DFT results

Compound & System & Theory & Remark & Infrared intensity (per cell, field normal to the surface) [km/mol] \\
\hline
clean Si(111)-2×2 with adatoms & band of the rock of BH3 bonded to Si (2 modes per cell) at the reacting site after the step B2H6(g) → BH3* + BH3(g) (at an adatom and the nearest rest atom (bare Si and bare Si)), in-plane cell area of 1.5 nm² & r²SCAN+rVV10 & not checked against measurements; this method's intensities are noisy on Si and Ge, and weak ones by twofold or more; the product may have lower forms & 0.1 \\